First-principles data

* SnSSe, two-dimensional structure: DFT-PBEsol (remark: doubtful) ionization potential 6.3 eV
* S (P3121), Bi substituting for S, 1 in 27: DFT-PBE mean distance from the doped site to its 2 nearest neighbours 2.565 Å, change in volume per atom 2.558 %
* TaC (P63mc), neutral Ta interstitial, 32-atom cell: DFT-PBE density of states within about 0.4 eV of the Fermi level 0.393 states/eV per atom
* (010) Ga4PAs2Sb surface (#8), 8.2 Å thick film: DFT-PBE surface energy 0.5 J/m²